Simulation summary

Crystal  Space group  Case  Theory  Remark  ¹⁷⁵Lu isotropic hyperfine coupling constant A_iso [MHz]  Anisotropic ¹⁷⁵Lu hyperfine constant b (A∥ = a + 2b) [MHz]
monoclinic HfO2  P21/c  Lu on Hf's site next to Ti on Hf's site, charge +2, spin 3/2, about C1 symmetry, nucleus: Lu with 7 O at 2.14 to 2.29 Å, part of the defect, 3.89 Å from the atom with the most spin  DD-PBE0 on HSE06 geometries  the isotropic part lacks core polarization  -12.8  -0.35